{"formula": "Cr2Nb8O7", "sg": "I4/mmm, No. 139", "xc": "DFT-r2SCAN", "ρ [g/cc]": 7.51, "decomposition energy ΔEd (compound minus competing phases) [meV/atom]": 17, "cohesive energy per atom [eV atom⁻¹]": 6.42, "density of states at the Fermi energy [per eV per atom]": 0.26}
{"formula": "HgCd2O3", "sg": "R-3m, No. 166", "xc": "DFT-r2SCAN", "ρ [g/cc]": 8.68, "decomposition energy ΔEd (compound minus competing phases) [meV/atom]": 7, "cohesive energy per atom [eV atom⁻¹]": 2.83}
{"formula": "V3Te2Se", "sg": "Cmcm, No. 63", "xc": "r2SCAN+rVV10", "ρ [g/cc]": 6.40, "decomposition energy ΔEd (compound minus competing phases) [meV/atom]": 14, "cohesive energy per atom [eV atom⁻¹]": 4.52}
{"formula": "Pt3Se2", "sg": "P-1, No. 2", "xc": "r2SCAN+rVV10", "ρ [g/cc]": 13.58, "decomposition energy ΔEd (compound minus competing phases) [meV/atom]": 9, "cohesive energy per atom [eV atom⁻¹]": 5.07, "density of states at the Fermi energy [per eV per atom]": 0.34}
{"formula": "W6C5", "sg": "P6_3/mcm, No. 193", "xc": "DFT-r2SCAN", "ρ [g/cc]": 15.98, "cohesive energy per atom [eV atom⁻¹]": 7.88, "density of states at the Fermi energy [per eV per atom]": 0.313}
{"formula": "Hg3Cd2Te5", "sg": "R3m, No. 160", "xc": "r2SCAN+rVV10", "ρ [g/cc]": 7.01, "decomposition energy ΔEd (compound minus competing phases) [meV/atom]": 2, "cohesive energy per atom [eV atom⁻¹]": 2.04, "density of states at the Fermi energy [per eV per atom]": 0.00}
{"formula": "SbSe3", "sg": "I4/mmm, No. 139", "xc": "r2SCAN+rVV10", "ρ [g/cc]": 6.03, "decomposition energy ΔEd (compound minus competing phases) [meV/atom]": 186, "cohesive energy per atom [eV atom⁻¹]": 2.72, "density of states at the Fermi energy [per eV per atom]": 0.26}
{"formula": "Li2MnRh2O5", "sg": "P3m1, No. 156", "xc": "r2SCAN+U", "ρ [g/cc]": 5.86, "decomposition energy ΔEd (compound minus competing phases) [meV/atom]": 80}
{"formula": "alpha-PbO2-type titanium dioxide", "xc": "r2SCAN+U", "ρ [g/cc]": 4.31, "decomposition energy ΔEd (compound minus competing phases) [meV/atom]": 6, "experiment": "density = 4.39 g/cm³ (srilankite)"}
{"formula": "Li7O2", "sg": "P2_1/m, No. 11", "xc": "DFT-r2SCAN", "ρ [g/cc]": 1.17, "decomposition energy ΔEd (compound minus competing phases) [meV/atom]": 26, "cohesive energy per atom [eV atom⁻¹]": 3.15, "density of states at the Fermi energy [per eV per atom]": 0.16}
{"formula": "Bi", "sg": "R-3c", "case": "no spin", "xc": "r2SCAN+rVV10", "ρ [g/cc]": 10.79, "cohesive energy per atom [eV atom⁻¹]": 2.39, "density of states at the Fermi energy [per eV per atom]": 0.445, "experiment": "Bi (rhombohedral, R-3m): density = 9.8 g/cm³ (298 K), cohesive energy = 2.18 eV per atom"}
{"formula": "Hf3O5", "sg": "P2_1/m, No. 11", "xc": "DFT-r2SCAN", "ρ [g/cc]": 10.43, "decomposition energy ΔEd (compound minus competing phases) [meV/atom]": 64, "cohesive energy per atom [eV atom⁻¹]": 7.67, "density of states at the Fermi energy [per eV per atom]": 0.10}
{"formula": "NaAgXeO2", "sg": "I4_1/amd, No. 141", "xc": "DFT-r2SCAN", "ρ [g/cc]": 3.85, "decomposition energy ΔEd (compound minus competing phases) [meV/atom]": 129, "cohesive energy per atom [eV atom⁻¹]": 2.46}
{"formula": "Ga2GeO5", "sg": "Pnnm, No. 58", "xc": "DFT-r2SCAN", "ρ [g/cc]": 4.94, "decomposition energy ΔEd (compound minus competing phases) [meV/atom]": 14, "cohesive energy per atom [eV atom⁻¹]": 4.94, "experiment": "density = 4.98 g/cm³"}
{"formula": "In5As4P", "sg": "P-4m2", "xc": "r2SCAN+rVV10", "ρ [g/cc]": 5.45, "decomposition energy ΔEd (compound minus competing phases) [meV/atom]": 2, "cohesive energy per atom [eV atom⁻¹]": 3.26}
{"formula": "Cu2GaBS4", "sg": "I-42m, No. 121", "xc": "r2SCAN+rVV10", "ρ [g/cc]": 4.34, "decomposition energy ΔEd (compound minus competing phases) [meV/atom]": 40, "cohesive energy per atom [eV atom⁻¹]": 4.29}